Within LAK on r²SCAN geometries, a Ga atom (bonded to 4 O; 2.68 Å from the defect) at an O vacancy holding two H (charge +2; as one H on metal and a hydroxyl; the missing O was bonded to 3 In and 1 Zn; nearest metals In at 2.1 Å, In at 2.1 Å, In at 2.6 Å, Zn at 2.7 Å and Ga at 3.2 Å) in melt-quenched amorphous InGaZnO₄ (quench rate 3 K/ps) (remark: such values missed their lab check; a learned potential made the glass) is found to have a nuclear quadrupole coupling constant C_Q of ⁷¹Ga of 19.4 MHz.